Calculations on NiSnF6 [R-3] (-2% uniaxial strain along [0001]) with DFT (PBEsol) (remark: without LO-TO splitting) yield an ω_max(Γ) of 579 cm⁻¹. With DFT (LDA), we obtain for InAgAu2Pd [P3m1, #156] (in the CoAu2AgIn lattice) an average DOS within approximately ±0.2 eV of the Fermi level of 0.337 states/eV per atom. With PBE0+SOC, we obtain for In3GaTe2Se2 [R3m] (+1.5% shear strain between [1-100] and [11-20]) a calculated E_gap of 0.92 eV. Calculations on NiMnBaSbAs [C2221, #20] with DFT (LDA) yield an average DOS within approximately ±0.4 eV of the Fermi level of 0.716 states/eV per atom, a spin polarization near EF of 3.96 % and a maximum local spin moment of 2.929 Bohr magnetons. Calculations on PtNb [Pmma, #51] with AM05 yield an average DOS within approximately ±0.2 eV of the Fermi level of 0.857 states/eV per atom and a ⟨vF⟩ of 4.022 10⁵ m/s. With DFT (r2SCAN), we obtain for GaCu4Hf [F-43m, #216] a heat of formation of -0.13 eV atom⁻¹. Calculations on VSi2I6 [C2/m, #12] with hybrid DFT (HSE06) yield a maximum local spin moment of 2.805 Bohr magnetons. Calculations on RbTaF6 [Fm-3m] (+2% uniaxial strain along [001]) with SG4 yield a lowest Γ-point phonon frequency excluding acoustic modes (imaginary reported as negative) of 19.61 cm⁻¹, an average high-frequency dielectric constant of 1.674, an isotropically averaged refractive index n(λ → ∞) of 1.294 and a birefringence (ne − no) of -0.003.